First-principles data

| Crystal | Case | Functional | Remark | Result |
|---|---|---|---|---|
| cyclo[C(CH₂)CHCHCHCH]* + O* → cyclo[C(CH)CHCHCHCH]* + OH* on Ir(100) | - | harmonic transition-state theory on optB88-vdW//rev-vdW-DF2 | the same calculation in rev-vdW-DF2 missed its lab check on barriers | log10 of the site-normalized forward rate constant in s⁻¹ at unit coverages, 200 °C 0.2; log10 of the site-normalized forward rate constant in s⁻¹ at unit coverages, 300 °C 2.4; log10 of the site-normalized forward rate constant in s⁻¹ at unit coverages, 400 °C 3.9; log10 of the reverse reaction rate per site in s⁻¹ at unit coverages and 300 °C 3.9 |
| dissociation of adsorbed CHNH₂ into adsorbed NH₂ and CH on Al/Cu-terminated η2-CuAl(001) (axis setting b < c < a) | - | harmonic transition-state theory on optB88-vdW//rev-vdW-DF2 | the same calculation in rev-vdW-DF2 missed its lab check on barriers | log10 of the rate constant of the forward reaction in s⁻¹ at 200 °C 5.1; log10 of the rate constant of the forward reaction in s⁻¹ at 300 °C 6.7; log10 of the rate constant of the forward reaction in s⁻¹ at 400 °C 7.8; log10 of the reverse reaction rate per site in s⁻¹ at unit coverages and 300 °C -1.2 |
| dissociation of adsorbed (CH₃)₂NNH₂ into adsorbed CH₃N(CH₂)NH₂ and H on F-precovered Rh(111) (9.9 F atoms per nm²) | slab area 1.01 × 10⁻¹⁴ cm² per cell | harmonic transition-state theory on optB88-vdW//rev-vdW-DF2 | the same calculation in rev-vdW-DF2 missed its lab check on clean surfaces' barriers; may be too fast, as any rise to the separated fragments isn't counted | log10 of the rate constant of the forward reaction in s⁻¹ at 200 °C 9.0; log10 of the rate constant of the forward reaction in s⁻¹ at 300 °C 9.6; log10 of the rate constant of the forward reaction in s⁻¹ at 400 °C 10.0 |
| reaction Si₃H₈* → SiH₃SiH₂SiH₂* + H* on Si-terminated tetragonal WSi₂(112) precovered with 4.0 N(CH₃)₂ per nm² | slab area 1.24 × 10⁻¹⁴ cm² per cell | harmonic transition-state theory on rev-vdW-DF2 | this method missed its lab check on clean surfaces' barriers | log10 of the rate constant of the forward reaction in s⁻¹ at 200 °C 4.3; log10 of the rate constant of the forward reaction in s⁻¹ at 300 °C 5.5; log10 of the rate constant of the forward reaction in s⁻¹ at 400 °C 6.4; log10 of the reverse reaction rate per site in s⁻¹ at unit coverages and 300 °C 1.7; log10 of the probability of reaction per impinging gas molecule at 300 °C, provided the layer does not block it -7.7 |
| ALD surface step Mo(CH₂CHCHCH₂)₃* + O* → Mo(CH₂CHCHCH₂)₂* + CH₂CHCH(CH₂)O* on Mo(110) with 9.1 nm⁻² of preadsorbed O | slab area 1.75 × 10⁻¹⁴ cm² per cell | harmonic transition-state theory on RPBE//rev-vdW-DF2 | the barrier may be too high, as the path starts above the reactants' lowest state; the layer rearranges into a higher form than its reference, and a lower one may exist; only an estimate, as no saddle converged; may be too fast, as any rise to the separated fragments isn't counted | log10 of the site-normalized forward rate constant in s⁻¹ at unit coverages, 200 °C -19.2; log10 of the site-normalized forward rate constant in s⁻¹ at unit coverages, 300 °C -13.1; log10 of the site-normalized forward rate constant in s⁻¹ at unit coverages, 400 °C -8.9 |
| reaction Ru(hfac)2(CO)2* → Ru(CF3C(O)CC(CF3)O)(hfac)(CO)2* + H* on Ru(0001) precovered with 23.9 B per nm² | 1.59 nm² cell, hfac: hexafluoroacetylacetonate | harmonic transition-state theory on rev-vdW-DF2 | this method missed its lab check on clean surfaces' barriers; the barrier may be too high, as the path starts above the reactants' lowest state; the search may have missed a lower arrangement of the layer; may be too fast, as any rise to the separated fragments isn't counted | log10 of the rate constant of the forward reaction in s⁻¹ at 200 °C 0.2; log10 of the rate constant of the forward reaction in s⁻¹ at 300 °C 2.5; log10 of the rate constant of the forward reaction in s⁻¹ at 400 °C 4.1; base-10 logarithm of the reactive sticking coefficient at 300 °C -7.5 |
| the reaction HCHO* → CH2* + O* on Co/Si-terminated CoSi2(110) | - | harmonic transition-state theory on r2SCAN+rVV10//rev-vdW-DF2 | the same calculation in rev-vdW-DF2 missed its lab check on barriers | log10 of the rate constant of the forward reaction in s⁻¹ at 200 °C 7.3; log10 of the rate constant of the forward reaction in s⁻¹ at 300 °C 8.3; log10 of the rate constant of the forward reaction in s⁻¹ at 400 °C 9.0; log10 of the reverse reaction rate per site in s⁻¹ at unit coverages and 300 °C -4.8; base-10 logarithm of the reactive sticking coefficient at 300 °C 0.0 |
| reaction AlH(CH3)2* → AlH(CH3)* + CH3* on Al-terminated RuAl(100) precovered with 1.9 dmbd per nm² | 1.61 nm² cell, dmbd: 2,3-dimethylbutadiene | harmonic transition-state theory on RPBE//rev-vdW-DF2 | - | log10 of the rate constant of the forward reaction in s⁻¹ at 200 °C 3.9; log10 of the rate constant of the forward reaction in s⁻¹ at 300 °C 5.5; log10 of the rate constant of the forward reaction in s⁻¹ at 400 °C 6.6; log10 of the probability of reaction per impinging gas molecule at 300 °C, provided the layer does not block it -8.0 |
| the reaction SiHF2* → SiF2* + H* on Si/Ti-terminated Ti5Si3(0001) | - | harmonic transition-state theory on r2SCAN+rVV10//rev-vdW-DF2 | the same calculation in rev-vdW-DF2 missed its lab check on barriers; run without spin, with rev-vdW-DF2's change with spin added; the program warned about an electronic state | log10 of the rate constant of the forward reaction in s⁻¹ at 200 °C 8.3; log10 of the rate constant of the forward reaction in s⁻¹ at 300 °C 9.1; log10 of the rate constant of the forward reaction in s⁻¹ at 400 °C 9.7; log10 of the reverse reaction rate per site in s⁻¹ at unit coverages and 300 °C 2.3 |
| elementary step *SiF₂I → *SiFI + *F on tetragonal-phase MoSi₂(110) with mixed Mo/Si termination | - | harmonic transition-state theory on optB88-vdW//rev-vdW-DF2 | the same calculation in rev-vdW-DF2 missed its lab check on barriers | log10 of the rate constant of the forward reaction in s⁻¹ at 200 °C 2.5; log10 of the rate constant of the forward reaction in s⁻¹ at 300 °C 4.2; log10 of the rate constant of the forward reaction in s⁻¹ at 400 °C 5.4; log10 of the reverse reaction rate per site in s⁻¹ at unit coverages and 300 °C 11.5 |
| dissociation of adsorbed RhF₃ into adsorbed RhF₂ and F on Al/Rh-terminated RhAl(110) with 3.0 preadsorbed Cl atoms per nm² | slab area 1.01 × 10⁻¹⁴ cm² per cell | harmonic transition-state theory on rev-vdW-DF2 | this method missed its lab check on clean surfaces' barriers; the saddle has no imaginary mode on a rigid slab; the saddle is mainly another motion than the bond's breaking; further bonds break past the saddle | log10 of the rate constant of the forward reaction in s⁻¹ at 200 °C 9.9; log10 of the rate constant of the forward reaction in s⁻¹ at 300 °C 10.6; log10 of the rate constant of the forward reaction in s⁻¹ at 400 °C 11.1; log10 of the reverse reaction rate per site in s⁻¹ at unit coverages and 300 °C 6.5 |
| the reaction Si3H8* → SiH3SiH2SiH2* + H* on Si-terminated Mo3Si(110) precovered with 3.0 CO per nm² | 1.35 nm² cell | harmonic transition-state theory on optB88-vdW//rev-vdW-DF2 | the same calculation in rev-vdW-DF2 missed its lab check on clean surfaces' barriers; it may split as it lands | log10 of the rate constant of the forward reaction in s⁻¹ at 200 °C 11.4; log10 of the rate constant of the forward reaction in s⁻¹ at 300 °C 11.8; log10 of the rate constant of the forward reaction in s⁻¹ at 400 °C 12.1 |